Calculated properties

compound; symmetry; system; functional; remark; result
Si; -; nearest-neighbor S_Si–Te_Si pair, lowest formation energy configuration for each q; DD-r2SCAN; -; "transition level above valence band (+1/0) 1.00 eV; pressure coefficient of the transition level's height above the valence band (+1/0) -12 meV/GPa; pressure coefficient of the transition level's depth below the conduction band (+1/0) -5 meV/GPa"
monoclinic HfO2; P21/c, no. 14; nearest-neighbor Ca_Hf–N_O pair, charge 0, spin 1/2, on the O site with 3 Hf at a mean 2.08 Å, about C1 symmetry, nucleus: O with 1 N at 1.37 Å, 2 Hf at 2.15 to 2.16 Å and 1 Ca at 2.37 Å, 1.37 Å from the atom with the most spin; hybrid DFT (HSE06); -; "principal ¹⁷O hyperfine value (smallest in size) 12.3 MHz; principal ¹⁷O hyperfine value (middle in size) 15.0 MHz; principal ¹⁷O hyperfine value (largest in size) -81.9 MHz; core-polarization part of the isotropic ¹⁷O hyperfine coupling 25.3 MHz"
an extra La atom in amorphous MgSiO3; -; charge +3, mean over cells; PBEsol on r2SCAN geometries; "not checked against measurements; a learned potential made the glass; a lower path may be missing"; barrier to migrate 10 Å from its lowest site 3.53 eV
IrO2/o-Hf0.5Zr0.5O2/IrO2 stack in short circuit ((001)-oriented Pca2_1 film, O-terminated (100) electrodes); -; 8 cation planes thick, ordered alloy, rutile IrO2 strained to fit the film, abrupt single-domain model, polarization counted from cubic fluorite, with 1/2 O removed and 1/2 F added for each outermost cation at its top interface, polarized toward the top interface; TASK on r2SCAN+rVV10 geometries; "not checked against measurements; an electrode reconstructed; the film became distorted at an interface; the reference film became distorted at an interface"; shift of the top interface's electron barrier from the stoichiometric interface's 0.11 eV
beta-Si3N4; P63/m; C on Si's site next to C on Si's site, net spin 1 μB at charge +1 and 0 μB at charge 0, in a metastable form at charge +1; DD-r2SCAN; "the pair isn't bound at some charges; such values missed their lab check"; "vertical emission energy if radiative (electron capture at charge +1) 4.65 eV; vertical photoionization energy (electron release from charge 0) 6.53 eV; vertical emission energy if radiative (hole capture at charge 0) 0.42 eV; vertical photoionization energy (hole release from charge +1) 2.30 eV"
aluminum nitride AlN; P63mc, no. 186; periodically ordered alloy containing 1 C_Al per 8 Al lattice sites, wurtzite structure, neutral Al7CN8 supercell, space group Cm, sheared on (10-10) along [-12-10], all other stress components relaxed; DFT (r2SCAN); the cell distorts with no load, and only one orientation of that was followed; "volume change (at 19% shear strain) -1.3 %; volume change (at 21% shear strain) -1.8 %; volume change (at 24.5% shear strain) -4.4 %"
In2O3 (amorphous); -; "In atom (bonded to 6 O; 3.08 Å from the defect) at two interstitial H from a split H2 (charge 0; as one H on metal and a hydroxyl; the metals nearest to either H are In at 1.9 Å, In at 2.1 Å, In at 2.6 Å, In at 2.6 Å and In at 3.1 Å)"; HSE06 on r2SCAN geometries; "such values missed their lab check, which had only other elements; a learned potential made the glass; includes a lasting rearrangement of the glass"; quadrupole coupling C_Q of ¹¹⁵In -233 MHz
amorphous oxide of Ga and Zn in the atomic ratio 1:2; -; "O atom (bonded to 1 Ga and 3 Zn; to 1 Ga and 2 Zn without the defect; 3.42 Å from the defect) at an O vacancy (charge +2; the missing O was bonded to 1 Ga and 2 Zn; nearest metals Zn at 1.7 Å, Ga at 2.6 Å, Zn at 3.1 Å, Zn at 3.2 Å and Ga at 3.3 Å)"; DFT (r2SCAN); "not checked against measurements; a learned potential made the glass; without the cell's charged background, about 0.2 eV higher per unit of positive charge; with the core hole its sign may differ"; "initial-state O 1s binding-energy shift (relative to its element's mean in the defect-free film) -0.48 eV; initial-state O 1s binding-energy shift (relative to the same atom without the defect) -0.45 eV"